DFT results

formula	space group	theory	result
La2SnTe	R-3m	r²SCAN	shear modulus 27 GPa; Young's modulus 69 GPa
CuMg2InSe4(11-1) surface	No. 8	r²SCAN	surface energy 0.43 J/m²
ZnPbBiSb	No. 160	r2SCAN+rVV10	shear modulus 15 GPa; Young's modulus 39 GPa
Sn3SiO8	No. 71	r2SCAN, Reuss's bound at 300 K	Reuss bulk modulus at 300 K by r2SCAN 204.8 GPa